DFT results

With PBEsol, we obtain for N at the Σ9 (114)[1-10] symmetric tilt grain boundary in fcc Rh (one solute atom per 1.23 nm²) (remark: the same calculation in r2SCAN missed its lab check) a minimum segregation energy over all sites, relative to an interstitial site in bulk Rh (negative if bound) of -1.08 eV.